Computed values

inverse spinel NiFe₂O₄ (Imma) was studied in BLYP (remark: in the model cell's axes, which needn't be the real crystal's), where its elastic constant C11 equals 249 GPa, its elastic constant C12 equals 101 GPa, its elastic constant C13 equals 121 GPa, its elastic constant C33 equals 230 GPa, its elastic constant C44 equals 69.1 GPa and its elastic constant C66 equals 49.9 GPa.

KCN (Pmmn) was studied in optB86b-vdW (remark: in the model cell's axes, which needn't be the real crystal's), where its elastic constant C11 equals 28.6 GPa, its elastic constant C12 equals 3.0 GPa, its elastic constant C13 equals 22.1 GPa, its elastic constant C33 equals 42.6 GPa, its elastic constant C44 equals 2.7 GPa and its elastic constant C66 equals 3.9 GPa.

Within HSE06, Cs2KMnF6 (Fm-3m) (remark: in the listed cell's axes, as a mean over any domains of the calculated I4/mmm structure) is found to have an elastic constant C11 of 62.7 GPa, an elastic constant C12 of 19.5 GPa, an elastic constant C13 of 19.5 GPa, an elastic constant C33 of 62.7 GPa, an elastic constant C44 of 14.3 GPa and an elastic constant C66 of 14.3 GPa.

B4C (Cm) was studied in PBE0 (remark: in the model cell's axes, which needn't be the real crystal's), where its elastic constant C11 equals 530 GPa, its elastic constant C12 equals 103 GPa, its elastic constant C13 equals 95.5 GPa, its elastic constant C33 equals 588 GPa, its elastic constant C44 equals 217 GPa and its elastic constant C66 equals 201 GPa.

Within r2SCANh, W₅B₂₁ (P6₃/m) (remark: perhaps far from converged in the k-mesh; in the model cell's axes, which needn't be the real crystal's) is found to have an elastic constant C11 of 660 GPa, an elastic constant C12 of 109 GPa, an elastic constant C13 of 149 GPa, an elastic constant C33 of 576 GPa, an elastic constant C44 of 275 GPa and an elastic constant C66 of 276 GPa.

LiN3 (C2/m) was studied in vdW-DF2 (remark: from a calculation that gave no moduli), where its elastic constant C11 equals 65.2 GPa, its elastic constant C12 equals 22.3 GPa, its elastic constant C13 equals 13.1 GPa, its elastic constant C33 equals 145 GPa, its elastic constant C44 equals 0.1 GPa and its elastic constant C66 equals 15.5 GPa.